First-principles data

P3$_{1}$21 BiPO$_{4}$(10$\bar{1}$0) on Pm$\bar{3}$m Ca$_{3}$PN(110); r2SCAN+rVV10; shortest distance across the interface 2.19 Å
P2$_{1}$/m NbSe$_{3}$(001) on Fm$\bar{3}$m CsF(110); r2SCAN+rVV10; shortest distance across the interface 2.55 Å; interface dipole 0.743 eV
P4/nmm BiOBr(001)/Fm$\bar{3}$m LiF(100); r2SCAN+rVV10 with HSE06 band edges; ΔE$_{v}$ (film relative to the substrate) 1.76 eV; ΔE$_{c}$ (film relative to the substrate) -7.29 eV
β-Al$_{0.25}$In$_{0.25}$Ga$_{1.5}$O$_{3}$/β-AlGa$_{0.5}$In$_{0.5}$O$_{3}$ heterojunction, coherently strained to (001)-oriented β-Ga$_{2}$O$_{3}$; a dielectric-dependent hybrid+SOC (remark: this method failed a lab check: barrier for holes); ΔE$_{v}$ (first layer relative to the second layer) -0.0336 eV
Pbcn FeAl$_{3}$Si$_{2}$(100) on P$\bar{3}$m1 ThCu$_{2}$P$_{2}$(10$\bar{1}$1); r2SCAN+rVV10; shortest distance across the interface 2.41 Å; interface dipole 0.882 eV
ML PbI$_{2}$ on a TiSe$_{2}$ electrode; r2SCAN+rVV10 with HSE06 band edges (remark: this method failed a lab check: a barrier's change between two contacts, against spectra); p-type Schottky barrier height 1.36 eV
P$\bar{3}$m1 HfTe$_{2}$(0001) on I4/mmm Ca$_{4}$As$_{2}$O(101); r2SCAN+rVV10 (remark: this method failed a lab check: work of separation); work of separation (WoS) 0.608 J/m²
Mo0.5W0.5Se2 on MoSSe; HSE06 with r2SCAN's spin-orbit shift; calculated band gap of the bottom layer 1.94 eV; calculated band gap of the top layer 1.76 eV